Calculated properties

Formula; Case; Functional; Remark; Dissociation energy at 0 K [eV]
the gas-phase dissociation Zn(OiPr)⁺ → Zn⁺ + OiPr; -; ωB97M-V//ωB97X-D3(BJ); "not checked against measurements; the ion is at best metastable"; 2.56
gas-phase dissociation Ir(NMe2)3⁺ → Ir(NMe2)2⁺ + NMe2; -; ωB97M-V//ωB97X-D3(BJ); "not checked against measurements; a ground state's spin is unsure"; 3.30
gas-phase dissociation PH(iPr)⁻ → PH⁻ + iPr; -; ωB97M-V//ωB97X-D3(BJ); not checked against measurements; 2.71
gas-phase elimination of an atomic hydrogen anion from InH3(AsH3)⁻ to leave InH2(AsH3); -; ωB97M-V//ωB97X-D3(BJ); not checked against measurements; 2.63
gas-phase dissociation WCp(CO)2(NO)⁻ → WCp(CO)2 + NO⁻; -; ωB97M-V//ωB97X-D3(BJ); "not checked against measurements; far from the other functionals; a ground state's spin is unsure"; 4.37
gas-phase cleavage of MgF(OH)⁺ into MgF and OH with charge retention on OH; -; ωB97M-V//ωB97X-D3(BJ); not checked against measurements; 6.81
gas-phase dissociation Hf(OMe)3(SMe)⁺ → Hf(OMe)3 + SMe⁺; -; ωB97M-V//ωB97X-D3(BJ); not checked against measurements; 5.09
the gas-phase dissociation SiCl(SH)⁻ → SiCl + SH⁻; -; ωB97M-V//ωB97X-D3(BJ); not checked against measurements; 2.30
gas-phase elimination of an atomic chlorine anion from HfCl3(OSiH3)⁻ to leave HfCl2(OSiH3); -; ωB97M-V//ωB97X-D3(BJ); not checked against measurements; 2.57
CoH2⁻ + O dissociation channel of isolated Co(O)H2⁻; -; ωB97M-V//ωB97X-D3(BJ); "not checked against measurements; unsure, as CCSD(T) disagrees; the double hybrid and the other functionals disagree; a ground state's spin is unsure"; 3.87
the gas-phase dissociation Se(NH2)(NEtMe)⁻ (in loosely held pieces) → Se(NH2)⁻ + NEtMe; -; ωB97M-V//ωB97X-D3(BJ); "not checked against measurements; the ion is at best metastable"; 0.47
the gas-phase dissociation CHF=CH⁺ (rearranged) → C2HF + H⁺; parent molecule: 2-fluorovinyl radical; ωB97M-V//ωB97X-D3(BJ); not checked against measurements; 6.97
gas-phase dissociation AlCl2(NHtBu)⁺ → AlCl2 + NHtBu⁺ (rearranged); -; ωB97M-V//ωB97X-D3(BJ); not checked against measurements; 0.64
gas-phase dissociation Mo(NtBu)F⁻ → Mo(NtBu)⁻ + F; -; ωB97M-V//ωB97X-D3(BJ); not checked against measurements; 6.62
the gas-phase dissociation Si(vinyl)F3⁻ → SiF3⁻ + C2H3; -; ωB97M-V//ωB97X-D3(BJ); "not checked against measurements; the ion is at best metastable; a dipole-bound anion wouldn't show in this basis"; 2.04
the gas-phase dissociation ReO2F2⁻ → ReOF2⁻ + O; -; ωB97M-V//ωB97X-D3(BJ); "not checked against measurements; a ground state's spin is unsure"; 6.52